Mg5SSe4 (R3m); HSE06; lowest optical phonon at the zone centre (negative if imaginary) 38.12 cm⁻¹
intermetallic VZn3 (No. 225); SevenNet-0 (machine-learned potential); lowest optical phonon at the zone centre (negative if imaginary) 112.3 cm⁻¹
Li3TaTe4 (lithium tantalum telluride) (No. 215); r²SCAN; lowest optical phonon at the zone centre (negative if imaginary) 35.13 cm⁻¹; mean lattice thermal conductivity at 300 K 1.181 W/(m K); mean lattice thermal conductivity at 300 K with a single isotope of each element 1.194 W/(m K)
TiLiB (Cmcm); HSE06; lowest optical phonon at the zone centre (negative if imaginary) 205.4 cm⁻¹
intermetallic FeRh2In (No. 225); r²SCAN; lowest optical phonon at the zone centre (negative if imaginary) 162.2 cm⁻¹
spinel cadmium indate (No. 227), -1% [001] uniaxial strain; PBE0; lowest optical phonon at the zone centre (negative if imaginary) 87.96 cm⁻¹
intermetallic Hf2Cr3Mn (No. 166), +3.6% [11-20] uniaxial strain, lateral dimensions fixed; PBEsol; lowest optical phonon at the zone centre (negative if imaginary) 147.1 cm⁻¹
Mn2OSe (No. 122), keeping the Cd2OSe lattice; PET-OMat-S (machine-learned potential); lowest optical phonon at the zone centre (negative if imaginary) 83.62 cm⁻¹